Simulation summary

At the the bands' velocities (r²SCAN, with PBEsol's spin-orbit correction) level, hexagonal Mg2HfAlB8 in #191 (spin-orbit: if heavy) shows a bare plasma frequency from the r2SCAN functional, after any correction for spin-orbit effects of 4.94 eV.
At the the bands' velocities (r²SCAN, with PBEsol's spin-orbit correction) level, orthorhombic Sc2BiTe in #57 shows a bare plasma frequency from the r2SCAN functional, after any correction for spin-orbit effects of 2.95 eV.
At the the bands' velocities (r²SCAN, with PBEsol's spin-orbit correction) level, cubic Ta3Al2C in #213 shows a bare plasma frequency from the r2SCAN functional, after any correction for spin-orbit effects of 1.94 eV.
According to the bands' velocities (r²SCAN, with PBEsol's spin-orbit correction), Sc5Tl2O2 in P4/mmm has a bare plasma frequency from the r2SCAN functional, after any correction for spin-orbit effects of 1.99 eV.
At the the bands' velocities (r²SCAN, with PBEsol's spin-orbit correction) level, Mo5P4Te2 in R3m (spin-orbit: if heavy) shows a bare plasma frequency from the r2SCAN functional, after any correction for spin-orbit effects of 3.09 eV.
At the the bands' velocities (r²SCAN, with PBEsol's spin-orbit correction) level, HfTiN2 in P4/mmm shows a bare plasma frequency from the r2SCAN functional, after any correction for spin-orbit effects of 7.85 eV.
According to the bands' velocities (r²SCAN, with PBEsol's spin-orbit correction), HfPd5Al2 in I4/mmm (spin-orbit: if heavy) has a bare plasma frequency from the r2SCAN functional, after any correction for spin-orbit effects of 3.81 eV.
At the the bands' velocities (r²SCAN, with PBEsol's spin-orbit correction) level, HfZr2Pd3Pt6 in P4/mmm (spin-orbit: if heavy) shows a bare plasma frequency from the r2SCAN functional, after any correction for spin-orbit effects of 2.07 eV.
According to the bands' velocities (r²SCAN, with PBEsol's spin-orbit correction), orthorhombic HfNbMoGa2 in #65 (spin-orbit: if heavy) has a bare plasma frequency from the r2SCAN functional, after any correction for spin-orbit effects of 3.39 eV.
According to the bands' velocities (r²SCAN, with PBEsol's spin-orbit correction), ReB2-type tungsten diboride in #194 (spin-orbit: if heavy) has a bare plasma frequency from the r2SCAN functional, after any correction for spin-orbit effects of 3.15 eV.
According to the bands' velocities (r²SCAN, with PBEsol's spin-orbit correction), cubic tungsten mononitride (WN) in #221 (spin-orbit: if heavy) has a bare plasma frequency from the r2SCAN functional, after any correction for spin-orbit effects of 5.42 eV.
At the the bands' velocities (r²SCAN, with PBEsol's spin-orbit correction) level, orthorhombic Ta2W2Mo2C3N3 in #44 (spin-orbit: if heavy) shows a bare plasma frequency from the r2SCAN functional, after any correction for spin-orbit effects of 2.84 eV.
According to the bands' velocities (r²SCAN, with PBEsol's spin-orbit correction), tetragonal La5BiTe4 in #139 has a bare plasma frequency from the r2SCAN functional, after any correction for spin-orbit effects of 4.12 eV.
According to the bands' velocities (r²SCAN, with PBEsol's spin-orbit correction), HfVP in Pnma (spin-orbit: if heavy) has a bare plasma frequency from the r2SCAN functional, after any correction for spin-orbit effects of 2.60 eV.
According to the bands' velocities (r²SCAN, with PBEsol's spin-orbit correction), cubic La3SnO in #221 has a bare plasma frequency from the r2SCAN functional, after any correction for spin-orbit effects of 4.67 eV.
At the the bands' velocities (r²SCAN, with PBEsol's spin-orbit correction) level, Hf2ZrB4C in R-3m (spin-orbit: if heavy) shows a bare plasma frequency from the r2SCAN functional, after any correction for spin-orbit effects of 4.20 eV.